Simulation summary

Q: What does HSE06 hybrid DFT give for Hf on In's site next to interstitial O in bixbyite In2O3 (Ia-3) (in its lowest form at each charge) (remark: the pair may not be bound; the supercell may bias an open shell's anisotropy; not checked against measurements)?
A: The transition level above the valence band top at a hydrostatic volume change of -1.5% (+2/+1) is 0.232 eV, the transition level above the valence band top at a hydrostatic volume change of +1.5% (+2/+1) is 0.334 eV, the transition level above the valence band top at -2% biaxial strain in the (001) plane in the most favourable orientation (+2/+1) is 0.198 eV, the transition level above the valence band top at +2% biaxial strain in the (001) plane in the most favourable orientation (+2/+1) is 0.334 eV, the transition level above the valence band top at -1% strain under uniaxial stress along [110] in the most favourable orientation (+2/+1) is 0.269 eV and the transition level above the valence band top at +1% strain under uniaxial stress along [110] in the most favourable orientation (+2/+1) is 0.298 eV.